Simulation summary

According to MS1, trigonal Al6NP4As (space group P3m1) has a threshold energy for strong absorption (10 per micrometer) of 3.878 eV, a R(589 nm) of 23.79 %, a RI at 589 nm of 2.901, an extinction coefficient at 589 nm of 0.092, a RI at 193 nm of 2.033 and an extinction coefficient at 193 nm of 2.681.